Computed values

[PBEsol] Pb2BiTaO6 (P4/mmm): E_form = -1.57 eV atom⁻¹
[r2SCAN] ZrWTi2Si4 (Pmm2): atomic volume = 15.8 Å3/atom